Task: estimate the DFT (PBEsol) result for Cd2K2F2Br3Cl (Pm, No. 6).
Answer: volume 27.7 Å³ per atom

Task: estimate the r²SCAN+SOC result for BiAuPd2 (Fm-3m, No. 225).
Answer: volume 18.2 Å³ per atom

Q: What does PET-MAD-S 1.6 (machine-learned potential) give for PbCs2Cl2IBr (Fmm2, No. 42)?
A: The volume is 42.9 Å³ per atom.

Q: What does r²SCAN+D3(BJ) give for Sn2Se3Te (Pm, No. 6)?
A: The volume is 27.9 Å³ per atom.

Q: What does DFT (PBEsol) give for Au5Y4La (P4/mmm, No. 123)?
A: The volume is 23.0 Å³ per atom.

Task: estimate the DFT (PBEsol) result for HgZnCdMgS4 (I-4, No. 82).
Answer: volume 22.8 Å³ per atom

Task: estimate the DFT (PBEsol) result for YAgSeTe (C2/m).
Answer: volume 26.1 Å³ per atom

Task: estimate the MACE-MPA-0 (machine-learned potential) result for Ba2VO4 (I4/mmm).
Answer: volume 15.8 Å³ per atom

Task: estimate the PET-OMat-S (machine-learned potential) result for Sn2Cu (Fm-3m, No. 225).
Answer: volume 22.9 Å³ per atom

Task: estimate the DFT (PBEsol) result for Cu3RuNi2Co (Imm2, No. 44).
Answer: volume 11.3 Å³ per atom

Task: estimate the DFT (PBEsol) result for Ag3Ti2 (I4/mmm, No. 139).
Answer: volume 16.6 Å³ per atom

Task: estimate the DFT (r2SCAN) result for PdNi2Sn4 (R-3m).
Answer: volume 19.1 Å³ per atom